| Crystal | System | Functional | Remark | Result |
|---|---|---|---|---|
| HCOOH* + Br* -> HCOO* + HBr* on Mo (111) | - | harmonic transition-state theory on RPBE//rev-vdW-DF2 | the path's real top is probably higher; only an estimate, as no saddle converged | log10(kf/s⁻¹) at 200 °C, per site at unit coverages -1.0; log10(kf/s⁻¹) at 300 °C, per site at unit coverages 1.6; log10(kf/s⁻¹) at 400 °C, per site at unit coverages 3.4; log10 of the reverse reaction rate per site in s⁻¹ at unit coverages and 300 °C 11.6 |
| the reaction Ru(EtCp)2* + O* → Ru(cyclo[C(CH2CH3)CCHCHCH])(EtCp)* + OH* on Ru(10-15) precovered with 5.9 O per nm² | 1.69 nm² cell | harmonic transition-state theory on optB88-vdW//rev-vdW-DF2 | the same calculation in rev-vdW-DF2 missed its lab check on clean surfaces' barriers; the layer rearranges into a higher form than its reference, and a lower one may exist; an adsorbate's ring lies on the surface, and has nearly left its metal; an adsorbed state may be short-lived; the search may have missed a lower arrangement of the layer; may be too fast, as any rise to the separated fragments isn't counted | log10(kf/s⁻¹) at 200 °C, per site at unit coverages -4.2; log10(kf/s⁻¹) at 300 °C, per site at unit coverages -1.3; log10(kf/s⁻¹) at 400 °C, per site at unit coverages 0.8 |
| reaction Rh(MeCp)(chd)* → Rh(cyclo[CH2CHCHCHCHCH])(MeCp)* + H* on Rh(100) | chd: 1,3-cyclohexadiene | harmonic transition-state theory on RPBE//rev-vdW-DF2 | an adsorbed state has a lower form, perhaps behind a barrier; a lower path, on which other bonds change too, may exist; the reactant is unbound in this method, so this means little | log10 of the forward rate constant in s⁻¹ at 200 °C 3.8; log10 of the forward rate constant in s⁻¹ at 300 °C 5.4; log10 of the forward rate constant in s⁻¹ at 400 °C 6.4 |
| surface step N2H4* + F* → NH2NH* + HF* on an Ir(111) slab carrying 7.8 preadsorbed F atoms per nm² | slab area 1.03 × 10⁻¹⁴ cm² per cell | harmonic transition-state theory on r2SCAN+rVV10//rev-vdW-DF2 | the same calculation in rev-vdW-DF2 missed its lab check on clean surfaces' barriers; a lower minimum lies just before the saddle; may be too fast, as any rise to the separated fragments isn't counted | log10(kf/s⁻¹) at 200 °C, per site at unit coverages 6.5; log10(kf/s⁻¹) at 300 °C, per site at unit coverages 7.7; log10(kf/s⁻¹) at 400 °C, per site at unit coverages 8.5 |